Simulation summary

Q: What does optB88-vdW give for Au1 Ga1 H4 (Cmmm)?
A: The mean density of states in a window of roughly ±0.2 eV centred on EF is 0.006 states/eV per atom.

Task: estimate the DFT-PBEsol result for C5 Hf2 Mo2 W1 (R-3m) ((0001) in-plane biaxial strain of -2%).
Answer: mean density of states in a window of roughly ±0.2 eV centred on EF 0.488 states/eV per atom, E(ε) − E(0) 15.44 meV atom⁻¹ and average in-plane stress (tensile positive) -10.33 GPa